Relaxed structures from a DFT study of interstitial Au at the 90° Shockley partial in Si (Fd-3m)

They can include metastable forms and reference structures, such as a clean host or a free molecule. Learned potentials proposed many of the starting structures, and made any amorphous part.

The defect in the dipole's cell (AuSi576, net moment 1 μB), relaxed in r2SCAN:
577
Lattice="18.8602 -18.9094 0.0129 21.0645 18.9094 -0.0214 0 0 15.3992" pbc="T T T"
Si 19.641 -16.148 0.017
Si 21.83 -15.347 0.018
Si 15.07 -12.992 0.014
Si 21.738 -12.99 0.013
Si 17.292 -12.202 0.016
Si 23.923 -12.162 0.012
Si 10.552 -9.855 0.018
Si 17.258 -9.839 0.012
Si 23.896 -9.82 0.008
Si 19.483 -9.057 0.011
Si 19.511 -6.7 0.011
Si 26.12 -6.7 0.001
Si 8.263 -5.878 0.01
Si 15.07 -5.896 0.005
Si 21.736 -5.914 0.008
Si 28.332 -5.929 0.026
Si 21.835 -3.559 0.007
Si 28.373 -3.579 0.039
Si 15.17 -3.532 0.005
Si 3.68 -2.754 0.019
Si 17.442 -2.759 0.005
Si 24.071 -2.791 0
Si 17.746 -0.412 0.014
Si 1.083 0.399 0.027
Si 19.982 0.398 -0.002
Si 20.269 2.746 0.009
Si 34.012 2.722 0.01
Si 7.342 2.791 0.001
Si 26.993 2.783 0.015
Si 13.75 2.891 0.017
Si 22.515 3.55 0.011
Si 15.961 3.599 0.008
Si 36.225 3.555 0.002
Si 29.37 5.841 0.027
Si 16.022 5.934 0.009
Si 22.626 5.908 0.008
Si 18.232 6.708 0.004
Si 24.866 6.692 0.014
Si 31.613 6.656 0.001
Si 11.644 9.059 -0.01
Si 18.252 9.054 0.005
Si 24.897 9.057 0.006
Si 13.851 9.817 0.023
Si 20.459 9.85 -0.001
Si 27.133 9.836 0.015
Si 20.424 12.205 -0.005
Si 27.107 12.21 0.001
Si 16.02 12.935 -0.011
Si 22.631 12.999 -0.005
Si 22.536 15.357 -0.009
Si 18.103 16.133 -0.012
Si 3.349 -0.396 0.079
Si 7.632 0.429 0.071
Si 26.592 0.457 0.075
Si 29.336 3.438 0.052
Si 13.827 12.15 0.053
Si 30.604 -2.895 0.155
Si 13.354 0.609 0.263
Si 31.14 -0.66 0.688
Si 11.14 0.616 1.254
Si 33.375 -0.586 1.666
Si 11.723 -3.423 1.806
Si 10.583 2.866 1.759
Si 16.324 -16.142 1.939
Si 18.525 -15.343 1.943
Si 18.422 -12.987 1.938
Si 25.025 -12.959 1.922
Si 13.898 -12.249 1.938
Si 20.63 -12.199 1.936
Si 13.893 -9.858 1.93
Si 20.594 -9.844 1.933
Si 27.186 -9.82 1.906
Si 16.132 -9.062 1.939
Si 29.404 -9.097 1.925
Si 9.434 -9.032 1.944
Si 22.801 -9.046 1.935
Si 29.397 -6.776 1.933
Si 16.165 -6.687 1.941
Si 22.824 -6.697 1.933
Si 9.438 -6.63 1.931
Si 18.41 -5.91 1.938
Si 25.039 -5.918 1.928
Si 11.689 -5.82 1.869
Si 25.121 -3.569 1.937
Si 4.836 -3.53 1.948
Si 18.516 -3.548 1.941
Si 33.74 -2.89 1.921
Si 20.764 -2.755 1.932
Si 14.059 -2.702 1.908
Si 21.042 -0.404 1.92
Si 23.307 0.398 1.883
Si 37.712 0.408 1.909
Si 16.976 2.75 1.937
Si 23.621 2.748 1.927
Si 4.077 2.762 1.933
Si 32.735 3.396 1.933
Si 19.201 3.544 1.936
Si 6.229 3.608 1.905
Si 12.718 3.727 1.921
Si 32.723 5.811 1.922
Si 19.305 5.899 1.93
Si 25.987 5.911 1.944
Si 12.739 6.034 1.93
Si 14.956 6.732 1.934
Si 21.527 6.7 1.931
Si 8.344 6.766 1.861
Si 28.272 9.04 1.939
Si 14.958 9.059 1.943
Si 21.56 9.06 1.927
Si 17.156 9.844 1.929
Si 23.783 9.854 1.928
Si 17.12 12.187 1.926
Si 23.757 12.218 1.924
Si 19.311 12.988 1.921
Si 25.982 13.014 1.926
Si 19.212 15.339 1.912
Si 21.397 16.146 1.914
Si 21.083 18.504 1.922
Si 31.596 -6.026 2.02
Si 27.328 -2.78 1.965
Si 7.06 -2.703 1.956
Si 14.536 -0.376 2.009
Si 27.545 -0.415 2.023
Si 4.48 0.416 2
Si 16.754 0.397 1.961
Si 30.391 2.644 2.04
Si 25.893 3.547 1.962
Si 28.255 6.644 1.965
Si 31.573 -3.703 2.097
Si 6.793 -0.337 2.107
Si 29.804 0.334 2.367
Si 11.239 -0.341 3.462
Si 34.272 0.353 3.684
Si 9.472 3.682 3.694
Si 26.087 -9.073 3.839
Si 12.778 -9.027 3.847
Si 12.794 -6.629 3.825
Si 10.662 -2.647 3.753
Si 24.278 -0.408 3.844
Si 36.578 -0.415 3.779
Si 1.102 0.407 3.845
Si 33.991 2.716 3.829
Si 13.693 2.779 3.827
Si 36.214 3.538 3.835
Si 9.452 6.006 3.763
Si 18.243 9.035 3.849
Si 20.416 12.195 3.846
Si 27.149 12.261 3.847
Si 22.622 12.99 3.846
Si 22.521 15.345 3.839
Si 18.108 16.146 3.833
Si 19.647 -16.144 3.868
Si 21.833 -15.342 3.869
Si 15.066 -13.006 3.858
Si 21.734 -12.992 3.862
Si 17.289 -12.212 3.861
Si 23.926 -12.195 3.857
Si 10.55 -9.862 3.863
Si 23.887 -9.853 3.856
Si 17.261 -9.848 3.859
Si 19.485 -9.062 3.858
Si 19.515 -6.704 3.857
Si 26.087 -6.746 3.851
Si 28.301 -6.041 3.853
Si 15.054 -5.87 3.864
Si 21.738 -5.908 3.857
Si 8.325 -5.797 3.864
Si 28.315 -3.732 3.864
Si 21.837 -3.554 3.855
Si 34.814 -3.608 3.874
Si 15.129 -3.495 3.87
Si 8.313 -3.384 3.854
Si 3.657 -2.763 3.863
Si 24.06 -2.761 3.855
Si 17.42 -2.747 3.867
Si 3.335 -0.403 3.869
Si 17.725 -0.399 3.923
Si 13.437 0.422 3.901
Si 19.991 0.395 3.877
Si 26.477 0.407 3.895
Si 20.277 2.746 3.859
Si 26.987 2.727 3.902
Si 7.297 2.893 3.856
Si 15.911 3.547 3.857
Si 22.523 3.545 3.853
Si 29.362 5.833 3.916
Si 16.001 5.898 3.856
Si 22.633 5.91 3.852
Si 31.611 6.644 3.855
Si 18.215 6.685 3.853
Si 24.872 6.711 3.862
Si 11.645 6.769 3.851
Si 11.639 9.09 3.857
Si 24.91 9.08 3.854
Si 13.86 9.805 3.875
Si 20.449 9.839 3.852
Si 27.153 9.87 3.856
Si 13.845 12.126 3.906
Si 16.019 12.956 3.857
Si 30.453 -2.88 4.024
Si 29.326 3.435 3.982
Si 7.705 0.603 4.123
Si 29.901 -0.635 4.565
Si 9.91 0.606 5.123
Si 27.699 -0.618 5.575
Si 10.449 2.85 5.627
Si 11.713 -3.432 5.739
Si 33.428 -0.431 5.703
Si 37.699 0.399 5.705
Si 8.358 6.745 5.713
Si 21.103 18.512 5.742
Si 16.301 -16.152 5.785
Si 18.509 -15.355 5.792
Si 18.413 -12.997 5.789
Si 25.023 -12.945 5.796
Si 13.941 -12.203 5.783
Si 20.622 -12.208 5.788
Si 20.585 -9.853 5.786
Si 13.914 -9.828 5.77
Si 27.193 -9.832 5.759
Si 22.792 -9.062 5.78
Si 29.399 -9.069 5.792
Si 9.432 -9.039 5.789
Si 16.149 -9.049 5.782
Si 16.178 -6.683 5.779
Si 22.81 -6.716 5.782
Si 29.394 -6.746 5.799
Si 9.437 -6.639 5.786
Si 31.602 -6.015 5.835
Si 18.42 -5.909 5.782
Si 25.02 -5.946 5.776
Si 11.683 -5.828 5.763
Si 18.527 -3.552 5.781
Si 25.077 -3.61 5.783
Si 4.82 -3.547 5.78
Si 27.285 -2.9 5.773
Si 20.772 -2.754 5.782
Si 33.7 -2.796 5.777
Si 7.029 -2.705 5.771
Si 14.021 -2.696 5.819
Si 21.053 -0.406 5.797
Si 4.317 0.409 5.822
Si 16.595 0.404 5.848
Si 23.281 0.41 5.781
Si 16.962 2.745 5.786
Si 4.08 2.773 5.782
Si 23.604 2.757 5.786
Si 19.196 3.537 5.781
Si 32.859 3.516 5.786
Si 6.237 3.629 5.8
Si 12.664 3.578 5.753
Si 25.87 3.552 5.799
Si 12.708 5.922 5.759
Si 19.302 5.896 5.779
Si 25.975 5.914 5.79
Si 32.785 5.888 5.775
Si 14.923 6.683 5.781
Si 21.527 6.691 5.778
Si 28.231 6.679 5.808
Si 14.945 9.02 5.792
Si 21.559 9.052 5.775
Si 28.262 9.061 5.787
Si 17.148 9.813 5.773
Si 23.78 9.847 5.779
Si 17.124 12.156 5.767
Si 23.751 12.209 5.771
Si 19.308 12.987 5.768
Si 25.973 12.999 5.77
Si 19.218 15.345 5.761
Si 21.404 16.149 5.764
Si 31.578 -3.693 5.885
Si 6.527 -0.372 5.883
Si 14.272 -0.336 5.947
Si 30.637 2.686 5.886
Si 31.252 0.379 6.149
Si 9.816 -0.372 7.31
Si 10.411 -2.679 7.596
Si 24.439 -0.409 7.64
Si 26.751 0.347 7.551
Si 34.517 0.372 7.601
Si 9.467 3.673 7.587
Si 9.444 5.995 7.64
Si 19.641 -16.148 7.718
Si 21.829 -15.348 7.719
Si 15.072 -12.994 7.714
Si 21.738 -12.991 7.713
Si 17.293 -12.201 7.716
Si 23.923 -12.163 7.712
Si 10.551 -9.856 7.716
Si 17.26 -9.837 7.712
Si 23.896 -9.821 7.708
Si 19.485 -9.054 7.711
Si 12.786 -9.048 7.697
Si 26.104 -9.041 7.684
Si 12.815 -6.664 7.675
Si 19.515 -6.695 7.712
Si 26.123 -6.702 7.699
Si 8.262 -5.878 7.71
Si 15.07 -5.896 7.706
Si 21.741 -5.904 7.708
Si 28.336 -5.938 7.72
Si 28.378 -3.591 7.729
Si 34.815 -3.638 7.672
Si 8.188 -3.505 7.698
Si 15.169 -3.531 7.705
Si 21.845 -3.546 7.711
Si 3.68 -2.754 7.719
Si 17.441 -2.758 7.706
Si 24.076 -2.751 7.703
Si 17.742 -0.41 7.717
Si 36.725 -0.411 7.661
Si 1.079 0.398 7.731
Si 19.977 0.398 7.703
Si 20.268 2.747 7.71
Si 27.024 2.706 7.676
Si 34.018 2.708 7.71
Si 7.341 2.79 7.701
Si 13.75 2.892 7.717
Si 22.515 3.548 7.711
Si 29.33 3.451 7.736
Si 15.961 3.599 7.708
Si 36.226 3.551 7.703
Si 29.364 5.845 7.717
Si 16.022 5.934 7.709
Si 22.624 5.907 7.708
Si 11.65 6.732 7.679
Si 18.231 6.708 7.704
Si 24.863 6.693 7.714
Si 31.611 6.653 7.698
Si 11.647 9.052 7.684
Si 18.251 9.054 7.703
Si 24.895 9.058 7.707
Si 13.856 9.805 7.715
Si 20.458 9.85 7.7
Si 27.131 9.838 7.714
Si 13.837 12.133 7.739
Si 20.423 12.206 7.695
Si 27.106 12.212 7.701
Si 16.024 12.936 7.682
Si 22.63 13.001 7.697
Si 22.535 15.359 7.692
Si 18.108 16.134 7.682
Si 30.596 -2.87 7.838
Si 3.346 -0.396 7.781
Si 7.631 0.428 7.771
Si 13.353 0.61 7.963
Si 31.152 -0.623 8.299
Si 11.139 0.615 8.955
Si 33.332 -0.613 9.353
Si 11.722 -3.423 9.506
Si 10.582 2.866 9.46
Si 16.323 -16.145 9.64
Si 18.524 -15.344 9.643
Si 18.422 -12.988 9.638
Si 25.024 -12.962 9.622
Si 13.898 -12.25 9.637
Si 20.63 -12.198 9.636
Si 13.893 -9.858 9.629
Si 20.596 -9.842 9.633
Si 27.186 -9.826 9.604
Si 16.132 -9.062 9.639
Si 29.406 -9.112 9.619
Si 9.433 -9.033 9.642
Si 22.804 -9.043 9.634
Si 29.403 -6.795 9.62
Si 16.165 -6.687 9.641
Si 22.83 -6.692 9.631
Si 9.437 -6.631 9.63
Si 18.411 -5.909 9.638
Si 25.046 -5.909 9.623
Si 11.688 -5.82 9.569
Si 25.138 -3.556 9.625
Si 4.834 -3.531 9.649
Si 18.516 -3.547 9.642
Si 33.757 -2.902 9.613
Si 20.764 -2.752 9.632
Si 14.058 -2.702 9.609
Si 21.05 -0.402 9.619
Si 27.599 -0.413 9.576
Si 23.32 0.395 9.57
Si 37.701 0.404 9.616
Si 23.627 2.744 9.624
Si 4.076 2.761 9.633
Si 16.975 2.751 9.639
Si 32.736 3.396 9.624
Si 19.201 3.545 9.636
Si 25.914 3.508 9.623
Si 6.228 3.606 9.604
Si 12.717 3.727 9.622
Si 32.723 5.81 9.618
Si 19.304 5.9 9.631
Si 25.992 5.882 9.626
Si 12.739 6.034 9.63
Si 14.955 6.732 9.634
Si 21.527 6.699 9.631
Si 8.343 6.762 9.56
Si 28.27 9.039 9.637
Si 14.958 9.058 9.643
Si 21.559 9.059 9.628
Si 17.156 9.843 9.628
Si 23.782 9.854 9.629
Si 17.119 12.186 9.623
Si 23.756 12.218 9.625
Si 19.31 12.988 9.621
Si 25.981 13.013 9.627
Si 19.21 15.339 9.611
Si 21.395 16.146 9.615
Si 21.076 18.503 9.628
Si 31.603 -6.051 9.697
Si 31.601 -3.737 9.74
Si 27.355 -2.779 9.655
Si 7.059 -2.703 9.656
Si 14.534 -0.375 9.71
Si 4.479 0.415 9.7
Si 16.751 0.398 9.664
Si 30.389 2.668 9.71
Si 28.252 6.642 9.657
Si 6.792 -0.338 9.807
Si 29.811 0.363 9.892
Si 11.239 -0.341 11.163
Si 34.231 0.334 11.377
Si 9.471 3.682 11.394
Si 26.087 -9.075 11.536
Si 12.778 -9.026 11.546
Si 26.089 -6.749 11.544
Si 12.794 -6.628 11.524
Si 28.309 -6.065 11.539
Si 28.347 -3.762 11.536
Si 24.07 -2.759 11.544
Si 10.662 -2.647 11.454
Si 24.302 -0.407 11.528
Si 36.554 -0.419 11.487
Si 1.101 0.406 11.545
Si 26.506 0.42 11.465
Si 33.981 2.705 11.524
Si 13.692 2.78 11.528
Si 22.528 3.544 11.549
Si 36.207 3.532 11.534
Si 9.452 6.006 11.463
Si 24.879 6.695 11.548
Si 24.913 9.069 11.548
Si 20.414 12.195 11.547
Si 27.149 12.257 11.547
Si 22.62 12.989 11.547
Si 22.518 15.345 11.54
Si 18.107 16.145 11.535
Si 19.647 -16.145 11.568
Si 21.833 -15.342 11.569
Si 15.062 -13.01 11.557
Si 21.734 -12.992 11.561
Si 17.286 -12.214 11.56
Si 23.926 -12.196 11.556
Si 10.55 -9.861 11.562
Si 23.888 -9.854 11.554
Si 17.26 -9.85 11.558
Si 19.485 -9.063 11.557
Si 19.517 -6.704 11.556
Si 15.054 -5.87 11.564
Si 21.741 -5.907 11.555
Si 8.325 -5.799 11.564
Si 21.843 -3.553 11.552
Si 34.819 -3.619 11.568
Si 15.128 -3.495 11.57
Si 8.313 -3.385 11.554
Si 3.655 -2.764 11.564
Si 17.419 -2.746 11.567
Si 3.334 -0.404 11.57
Si 17.726 -0.398 11.623
Si 13.436 0.423 11.602
Si 19.994 0.395 11.574
Si 20.28 2.746 11.558
Si 26.996 2.734 11.587
Si 7.297 2.893 11.556
Si 15.91 3.549 11.559
Si 29.362 5.838 11.61
Si 15.999 5.901 11.559
Si 22.635 5.907 11.551
Si 31.611 6.646 11.551
Si 18.214 6.686 11.554
Si 11.645 6.77 11.552
Si 18.241 9.037 11.55
Si 11.638 9.089 11.558
Si 13.859 9.806 11.575
Si 20.448 9.839 11.552
Si 27.154 9.865 11.556
Si 13.843 12.127 11.602
Si 16.02 12.948 11.557
Si 30.505 -2.941 11.662
Si 29.327 3.443 11.661
Si 7.706 0.603 11.823
Si 30.009 -0.677 12.001
Si 9.91 0.607 12.823
Si 27.821 -0.719 12.979
Si 10.449 2.851 13.327
Si 11.713 -3.432 13.439
Si 27.311 -2.936 13.447
Si 33.421 -0.455 13.427
Si 37.691 0.397 13.401
Si 8.358 6.747 13.413
Si 21.099 18.511 13.442
Si 16.297 -16.153 13.484
Si 18.507 -15.356 13.491
Si 18.411 -12.997 13.489
Si 25.024 -12.944 13.495
Si 13.94 -12.202 13.482
Si 20.621 -12.209 13.487
Si 20.585 -9.854 13.485
Si 13.914 -9.828 13.47
Si 27.193 -9.83 13.458
Si 22.793 -9.062 13.478
Si 29.399 -9.066 13.494
Si 9.433 -9.04 13.489
Si 16.148 -9.049 13.481
Si 16.178 -6.683 13.478
Si 22.812 -6.716 13.48
Si 29.391 -6.742 13.501
Si 9.437 -6.641 13.485
Si 31.601 -6.014 13.536
Si 18.421 -5.91 13.48
Si 25.026 -5.948 13.471
Si 11.683 -5.829 13.463
Si 18.528 -3.553 13.479
Si 25.087 -3.612 13.466
Si 4.82 -3.548 13.479
Si 20.775 -2.755 13.478
Si 33.709 -2.812 13.479
Si 7.029 -2.706 13.47
Si 14.02 -2.696 13.519
Si 21.06 -0.407 13.491
Si 4.32 0.409 13.52
Si 16.596 0.404 13.547
Si 23.29 0.411 13.46
Si 16.964 2.745 13.486
Si 4.08 2.773 13.482
Si 23.604 2.758 13.486
Si 19.198 3.538 13.479
Si 32.859 3.522 13.479
Si 6.238 3.63 13.5
Si 12.664 3.58 13.454
Si 25.868 3.551 13.488
Si 12.707 5.925 13.462
Si 19.303 5.897 13.478
Si 25.978 5.913 13.485
Si 32.783 5.894 13.474
Si 14.921 6.689 13.484
Si 21.529 6.691 13.476
Si 28.236 6.671 13.511
Si 14.94 9.028 13.498
Si 21.56 9.051 13.474
Si 28.264 9.056 13.488
Si 17.147 9.813 13.476
Si 23.783 9.841 13.474
Si 17.121 12.156 13.47
Si 23.752 12.205 13.468
Si 19.306 12.987 13.47
Si 25.974 12.998 13.47
Si 19.214 15.344 13.463
Si 21.402 16.149 13.466
Si 31.583 -3.692 13.58
Si 6.528 -0.372 13.582
Si 14.273 -0.336 13.647
Si 30.631 2.699 13.561
Si 31.199 0.369 13.751
Si 9.817 -0.372 15.009
Au 28.923 0.05 14.969
Si 10.412 -2.679 15.296
Si 24.374 -0.454 15.337
Si 34.516 0.39 15.293
Si 9.468 3.675 15.287
Si 9.443 5.997 15.34
Si 12.786 -9.047 15.397
Si 26.104 -9.04 15.384
Si 12.816 -6.664 15.374
Si 34.809 -3.639 15.384
Si 8.188 -3.506 15.397
Si 36.723 -0.412 15.361
Si 11.649 6.737 15.382
